Calculated properties

CaMgSe2 in Cmcm was studied in r²SCAN+rVV10, where its average Bader volume of Ca equals 13.4 Å^3, its average Bader volume of Mg equals 6.8 Å^3 and its average Bader volume of Se equals 40.2 Å^3. Zr6AgAs2 in P-62m was studied in r²SCAN, where its average Bader volume of Zr equals 18.0 Å^3, its average Bader volume of Ag equals 24.7 Å^3 and its average Bader volume of As equals 25.8 Å^3.